First-principles data

PET-OMat-S (machine-learned potential) predicts that Sc2Ti2ReAl3 (space group No. 119) (remark: without LO-TO splitting) has a highest Γ-point phonon frequency of 350 1/cm.

WC gives La6MoO12 (space group R-3) (remark: doubtful: it includes the strain energy of another functional's geometry) a formation energy of -3.33 eV/atom.

HSE06 hybrid DFT predicts that HgCd6S7 (space group R3m) has a cell volume per atom of 25.6 A^3/atom.

r2SCAN meta-GGA gives Cd3SnPbSe5 (space group R3m) a cell volume per atom of 25.1 A^3/atom.

GGA-PBEsol predicts that cubic perovskite TlNiF3 (space group Pm-3m) (-2% biaxial strain in the (110) plane) has a strain energy per atom of 5.008 meV per atom and a mean in-plane stress σ_∥ (positive = tensile) of -3.097 GPa.

r2SCAN meta-GGA gives AlGaNb2O8 (space group No. 8) (+1% uniaxial deformation along [001]) a cell volume per atom of 12.2 A^3/atom.

r2SCAN meta-GGA predicts that MgPtAu6 (space group I4/mmm) has an a of 4.058 Å, a unit-cell parameter c of 16.60 Å, a ρ of 17.02 g/cm^3 and a mean nearest-neighbour distance of 2.853 Å.

HSE06 hybrid DFT gives CsCl-type NiMn (+1% uniaxial deformation along [001]) a calculated energy gap of 0.00 eV. Experimentally, unstrained NiMn (L1_0, P4/mmm) has a band gap of 0 eV (a metal, no gap).

PET-OMat-S (machine-learned potential) predicts that Mg4La4CdHg3In4 (space group P-43m) (on the lattice of Mg4La4Zn3CdIn4) has a bulk modulus B_0 of 61 GPa.

RS-DDH predicts that Cd2Zn3Se5 (space group No. 119) (+3.6% (001) biaxial strain) has a calculated E_g^dir of 1.711 eV.

optB88-vdW gives Mn3Fe3Co2Ni2 (space group No. 99) (-2.25% (001) biaxial strain) (remark: doubtful) a total magnetic moment per atom of 0.64 μ_B/atom.

rVV10 gives C7H6N4O (space group No. 2) a cell volume per atom of 10.2 A^3/atom.

r²SCAN+rVV10 gives Hf3PtS6Se2 (space group No. 12) a cell volume per atom of 22.0 A^3/atom.

r2SCAN meta-GGA predicts that KVSe2O8 (space group No. 12) has an average nearest-neighbor distance at the 4-coordinate Se site of 1.658 Å.

vdW-DF-cx gives Ca6SO2I6 (space group No. 162) a formation energy of -2.39 eV/atom.

PET-MAD-S 1.6 (machine-learned potential) predicts that ZrAuAl (space group No. 62) has a lowest optical phonon frequency at Γ (imaginary shown as negative) of 48.15 1/cm.